* Ni2AsI in R3m, at 0.5 GPa: r2SCAN+rVV10 density of states within about 0.2 eV of the Fermi level 1.072 states/eV per atom, mean Fermi velocity 2.660 10⁵ m/s
* Rh2Pu in Fd-3m: PBEsol+SOC density of states within about 0.2 eV of the Fermi level 2.161 states/eV per atom, largest spin moment on one atom 4.500 μB, largest orbital moment on one atom, in size 2.505 μB
* W in Pm-3n: DFT-LDA (remark: doubtful: the k-mesh, or the interpolation on it, may be too coarse) density of states within about 0.2 eV of the Fermi level 0.367 states/eV per atom
* Al4NiAgRu2 in P4mm: hybrid DFT (HSE06) density of states within about 0.2 eV of the Fermi level 0.280 states/eV per atom
* TaTiSTe3 in P3m1: r2SCAN+D3(BJ) density of states within about 0.2 eV of the Fermi level 0.612 states/eV per atom
* BaSbAs2 in C2/m, strained +6.75% in shear between [010] and [100]: DFT (r2SCAN) density of states within about 0.2 eV of the Fermi level 0.052 states/eV per atom, energy relative to the unstrained cell 11.33 meV/atom, shear stress 1.754 GPa
* In2Ir in Fm-3m, at the lattice parameters of IrPb2: vdW-DF2 density of states within about 0.2 eV of the Fermi level 0.670 states/eV per atom, mean Fermi velocity 6.082 10⁵ m/s, shear modulus (Hill average) 14.31 GPa, Young's modulus (Hill average) 36.32 GPa, elastic constant C11 53.03 GPa, elastic constant C12 12.89 GPa
* Ca4AgGeN2 in Amm2: SOGGA density of states within about 0.2 eV of the Fermi level 0.199 states/eV per atom